{"compound": "L12 Pd3Ni", "method": "DFT (r2SCAN)", "E_form [eV atom⁻¹]": 0.03}
{"compound": "Be3Cu4Sc2", "space_group": "Fmmm", "method": "DFT (r2SCAN)", "E_form [eV atom⁻¹]": -0.24}
{"compound": "Al3ZnSc4", "space_group": "R-3m", "method": "DFT (r2SCAN)", "E_form [eV atom⁻¹]": -0.46}
{"compound": "WTaCa2O6", "space_group": "P21/m", "method": "r2SCAN+U", "E_form [eV atom⁻¹]": -2.99}